Computed values

With PBEsol ΔSCF on r2SCAN+rVV10 geometries, we obtain for a C atom (bonded to O and Co, and to 3 Rh of the surface; one of 2 alike) of intact adsorbed dicobalt hexacarbonyl tert-butylacetylene on bare Rh(111) (coverage 1.01 per nm²) (remark: not checked against measurements; at best metastable, as a reacted form is lower) a core-level C 1s binding-energy shift (relative to C bonded to O and Co in gaseous CCTBA, after adding the adsorbate-free surface's work function) of -2.28 eV.